crystal & system & theory & remark & result \\
\hline
interstitial O near the interface of amorphous SiO2 on amorphous InGaZnO4 & 4.7 Å into the amorphous InGaZnO4 from interface 1, bonded to 1 Ga + 1 In + 1 O at charge +2, bonded to 2 Ga + 2 In at charge -2 & r²SCAN & one site in one model; a metastable level in HSE06; the glass itself may hold the carrier; includes a wider rearrangement of the stack; not converged with the cell's size; the same calculation in HSE06 missed its lab check & -1/-2 CTL referenced to the VBM of amorphous InGaZnO$_4$ 0.55 eV \\
Cu on Ga's site near the interface of amorphous Al2O3 on amorphous InGaZnO4 & 0.5 Å into the amorphous InGaZnO4 from interface 2, at a site bonded to 5 O & HSE06 & one site in one model & 0/-1 CTL referenced to the VBM of amorphous InGaZnO$_4$ 1.31 eV; E$_C$ − E$_t$ (0/-1, a-InGaZnO$_4$) 1.32 eV; 0/-1 CTL referenced to the VBM of amorphous Al$_2$O$_3$ 1.18 eV; E$_C$ − E$_t$ (0/-1, a-Al$_2$O$_3$) 4.26 eV \\